DFT results

* SrMgAg<sub>2</sub>Au<sub>3</sub> (space group C2): r2SCAN average Sr-site bond length (20 nearest neighbors) 3.520 Å
* SnSe<sub>2</sub> (space group C2/c): r2SCAN volumetric mass density 4.635 g/cm3, mean nearest-neighbor separation 2.538 Å, a 9.956 Å, unit-cell parameter b 17.99 Å, c-axis length 10.00 Å, interaxial angle β in the conventional cell 117.7 ° [experiment: SnSe2 (trigonal, P-3m1): density 6.01 g/cm³]